Calculated properties

Task: estimate the DFT-PBEsol result for orthorhombic Re3Al in Cmcm.
Answer: mean density of states in a window of roughly ±0.4 eV centred on EF 0.643 states/eV per atom

Task: estimate the DFT-PBE result for tetragonal CdMgZn2Se4 in P-42m.
Answer: cell parameter a 5.891 angstrom and cell length c 5.968 angstrom

Task: estimate the r²SCAN+rVV10 result for Cr substituting for Mo in MoVSe4 in P-6m2 (1 in 4) (remark: doubtful: it includes the strain energy of another functional's geometry).
Answer: ΔE_sub 1.17 eV

Q: What does WC give for a delta-WN(11-20) slab in P-6m2 (5.7 Å film)?
A: The work function φ is 4.56 eV.
Measurements on WN (phase not stated) find a work function of 5 eV (capacitor top electrode material).

Q: What does DFT-PBE give for monoclinic NbSnS4 in C2/m?
A: The mean density of states in a window of roughly ±0.2 eV centred on EF is 0.404 states/eV per atom.

Q: What does DFT-r2SCAN give for a substitutional Cd impurity at the Zn site in cubic ZnPb in Pm-3m (1 in 16)?
A: The mean density of states in a window of roughly ±0.4 eV centred on EF is 0.439 states/eV per atom.

Task: estimate the r²SCAN+D3(BJ)-ATM result for a neutral Se vacancy (next to 1 Ga and 2 In) in a sheet of InGaSe2 (48-atom cell, from the pure elements) (remark: doubtful: it includes the strain energy of another functional's geometry).
Answer: formation energy E_f 1.99 eV

Task: estimate the DFT-PBE result for PdSeS in Pca21 (remark: doubtful: it includes the strain energy of another functional's geometry).
Answer: heat of formation -0.21 eV per atom

Q: What does r²SCAN+D4 give for monoclinic In6TeSSe4 in Cm?
A: The electron effective mass is 0.11 mₑ.

Q: What does PBE+D3(BJ) give for a neutral Mg-on-Ga antisite defect in normal spinel MgGa2O4 (28-atom cell)?
A: The calculated width of the largest electronic gap close to EF is 3.539 eV and the calculated energy gap between occupied and unoccupied states is 0.000 eV.

Q: What does DFT-PBEsol give for a neutral Ta vacancy in TaWMo2N4 in P2/m (32-atom cell, from the pure elements)?
A: The formation energy E_f is 1.80 eV.

Q: What does r²SCAN+D3(BJ) give for an orthorhombic ordered InP0.6Sb0.4(100) slab in Imm2 (4.3 Å film) (remark: doubtful: it includes the strain energy of another functional's geometry)?
A: The γ_surf is 0.56 J/m^2.